Simulation summary

formula  space group  system  method  remark  result
tetragonal Au-Be compound Au2Be  I4/mmm, #139  -  r2SCAN  not checked against measurements  ρ₀λ product along a (constant mean free path approximation) 8.70 ×10⁻¹⁶ Ω m²; resistivity–mean free path product for transport along c, constant-λ approximation 8.62 ×10⁻¹⁶ Ω m²; product of bulk resistivity and electron mean free path, averaged over current directions, with constant mean free path 8.67 ×10⁻¹⁶ Ω m²
NbCl5 adsorbate on a fluorinated m-HfO2(-111) slab, 18.3 F atoms/nm²  -  molecularly adsorbed at 0.76 per nm²  r2SCAN+rVV10  not checked against measurements; partly dissociated, with a bond stretched by over 18%; the surface is metastable, as it has a lower form; a bond of the surface opens  Ead (negative values indicate attraction to the surface) -1.16 eV